Calculated properties

Task: estimate the result of a mean-field microkinetic model on optB88-vdW//rev-vdW-DF2 (worse than guessing on published processes) for thermal ALD of Cu on Cu(111) from [Cu(iPr-amd)]2, then O3 (doses: 10 Pa for 2 s then 100 Pa for 10 s, with 5 s purges, iPr-amd: N,N'-diisopropylacetamidinate) (remark: this model missed its lab check; the growth of metal is probably false, as such processes give oxides; the precursor already loosens a ligand as it lands; the model has no sink for the precursor's carbon, so any that stays limits growth; saturation is unsure, as dense layers rebuild the surface; no growth of Cu, with solid CuO favoured; that may be false, as this functional puts deposition too far uphill).
Answer: net Cu growth per cycle (100 °C) 0.00 atoms/nm²

Q: What does a mean-field microkinetic model on r2SCAN+rVV10//rev-vdW-DF2 (worse than guessing on published processes) give for thermal ALD of CuAl2 on Al-terminated θ-CuAl2(001) from [CuI]3, then Al(CH3)3, then H2 (doses: 10 Pa for 2 s then 100 Pa for 10 s then 100 Pa for 10 s, with 5 s purges) (remark: this model missed its lab check; growth may be false or begin too cold, as the functionals may put it too far downhill; growth from the precursor alone may be false; saturation is unsure, as dense layers rebuild the surface; unlimited, CVD-like growth from an endless supply of gas, with solid C favoured; the co-reactant alone keeps depositing its own metal)?
A: The net Cu growth per cycle (400 °C) is 41 atoms/nm².